{"formula": "Zn7SeTe6", "sg": "R3m", "case": "Sb substituting for Te (site 4 of 6), 1 in 18", "xc": "N12", "remark": "doubtful: the moment doesn't fit the electron count, so bands are partly filled on this k-mesh", "net spin moment of the cell [μB]": 0.536, "largest spin moment on one atom [μB]": 0.064}
{"formula": "(11-20) ordered In0.4Al0.6P surface", "sg": "R3m", "case": "t_film = 4.0 Å", "xc": "optB88-vdW", "electron affinity [eV]": 3.86}
{"formula": "CaAu2GeS2Se2", "sg": "C2", "xc": "DFT (r2SCAN)", "volume [Å³/atom]": 25.6}
{"formula": "In6P5As", "sg": "C2", "case": "(100) surface, 12.5 Å film", "xc": "SevenNet-l3i5 (machine-learned potential)", "surface energy [J/m2]": 0.58}
{"formula": "CoPt6Ni5", "sg": "P4/mmm", "case": "neutral Co vacancy, 48-atom cell", "xc": "DFT (PBEsol)", "mean outward shift of the defect site's first shell of neighbours [Å]": -0.018, "largest shift of a host atom [Å]": 0.038}
{"formula": "(1 0 0) ordered Sn0.25Ge0.75 surface", "sg": "C2", "case": "10.4 Å layer with hydrogen surface passivation", "xc": "DFT (PBEsol)", "surface energy relative to the bulk and H2 molecules [J/m²]": 0.369}
{"formula": "Ag2Al2STe3", "sg": "C2", "xc": "hybrid DFT (HSE06)", "calculated band gap [eV]": 2.16}
{"formula": "CaY6Se8", "sg": "Fm-3m", "case": "neutral B interstitial, 60-atom cell", "xc": "hybrid DFT (HSE06)", "remark": "doubtful", "density of states within about 0.4 eV of the Fermi level [states/eV per atom]": 0.293}